Computed values

formula & space group & system & method & remark & result & experimental value \\
\hline
C15 TiCo₂ & - & substitutional Zr impurity at the Ti site (Zr_{Ti}), 25% Zr substitution & DFT (PBEsol) & - & average DOS within approximately ±0.4 eV of the Fermi level 1.359 states/eV per atom & - \\
LaYCo₂O₆ & R32 & - & DFT (PBEsol) & - & average DOS within approximately ±0.4 eV of the Fermi level 0.569 states/eV per atom & - \\
In5Ga2AlSb8 & Amm2 & - & PBE+D3(BJ) & doubtful: it includes the strain energy of another functional's geometry & formation energy -0.05 eV/atom & - \\
Mg3CdF8 & Pmmm & neutral H interstitial, 36-atom cell & HSE03 & doubtful & total magnetization of the cell 0.500 μB; largest local spin magnetic moment μ_spin 0.121 μB & - \\
sinoite (disilicon dinitride oxide) & - & neutral Li interstitial (Liᵢ), 30-atom supercell, referenced to the pure elements & BLYP+D3(BJ) & doubtful: it includes the strain energy of another functional's geometry & E_form 1.42 eV & - \\
SnSSe & C2/m & 2D sheet, 1-layer & rev-vdW-DF2 & - & valence band maximum below the vacuum level 6.30 eV & - \\
SnGeSb₂Te₅ & Cm & substitutional As impurity at the Te site (As_{Te}) (site 2 of 5), 1/20 substitution & DFT (PBEsol) & doubtful: it includes the strain energy of another functional's geometry & energy of substitution 0.98 eV & - \\
(112̄0)-oriented CdZn₂O₃ surface & P3m1 & thickness t = 8.4 Å & DFT (PBE) & - & theoretical Eg (direct) 0.881 eV & - \\
Sn₂GeSi₅ & R3m & substitutional Al impurity at the Si site (Al_{Si}) (next to 4 Si), 1/20 substitution & DFT (r2SCAN) & - & energy of substitution 0.27 eV & - \\
GeBi₂Te₄ & R3̄m & 2D sheet, 1-layer & hybrid DFT (HSE06) & - & theoretical Eg (direct) 1.491 eV & bulk GeBi2Te4 (trigonal, R-3m): band gap = 0.19 eV \\
CsRbLa2Si8 & C2 & - & DFT (PBEsol) & - & average DOS within approximately ±0.4 eV of the Fermi level 0.307 states/eV per atom; excess enthalpy over a mechanical mixture of C2221 CsLaSi₄ and C2221 RbLaSi₄ 2.757 meV atom⁻¹ & - \\
Ag6BiSbSe6 & R3 & - & PET-OMAD-S+D3(BJ) (machine-learned potential) & - & bulk modulus K 34 GPa & - \\
Al₂GaB₃N₃P₃ & P6̄2m & - & PBE+D3(BJ) & - & average volume per atom 14.3 Å³ per atom & - \\
cubic titanium(IV) carbide & - & - & DFT (r2SCAN) & - & average DOS within approximately ±0.2 eV of the Fermi level 0.127 states/eV per atom & - \\
(101̄0)-oriented Zr₂VN₃ surface & P3̄m1 & thickness t = 10.9 Å & PET-OMAD-S (machine-learned potential) & - & surface energy γ 2.47 J/m^2 & - \\
HfTiTa₂Si₈ & Pm & neutral vacancy on the Ta sublattice (V_{Ta}) (site 1 of 2), 24-atom supercell, referenced to the pure elements & DFT (PBE) & - & E_form 1.10 eV & - \\
(010)-oriented CdHgZnTe₃ surface & Cm & thickness t = 6.9 Å & HSE06@PBE & - & valence band maximum below the vacuum level 5.61 eV & - \\
(101̄0)-oriented iridium ditelluride surface & P3̄m1 & thickness t = 10.2 Å & DFT (PBE) & - & surface energy γ 0.68 J/m^2 & - \\
gallium monophosphide & - & - & PET-OMAD-S (machine-learned potential) & - & bulk modulus K 78 GPa & bulk modulus = 89 GPa (cubic) \\
PdSb2 & Pa-3 & (001) surface, 13.1 Å film & SevenNet-0 (machine-learned potential) & - & surface energy γ 0.32 J/m^2 & - \\
EuS & Fm-3m & (001) surface, 11.4 Å film & MACE-MPA-0 (machine-learned potential) & - & surface energy γ 0.45 J/m^2 & - \\
(0001)-oriented beta-trisilicon tetranitride surface & - & thickness t = 4.4 Å & DFT (PBE) & - & theoretical energy gap 1.25 eV & bulk Si3N4 (amorphous): band gap = 5.0 eV (stoichiometric) \\
AgPd6AuSn4 & P-3m1 & neutral Sn vacancy (next to 3 Au and 8 Pd), 36-atom cell & DFT (r2SCAN) & - & average DOS within approximately ±0.4 eV of the Fermi level 0.402 states/eV per atom & - \\
Zr4CN3 & R-3m & neutral C vacancy, 32-atom cell & DFT (PBE) & - & average DOS within approximately ±0.4 eV of the Fermi level 0.310 states/eV per atom & - \\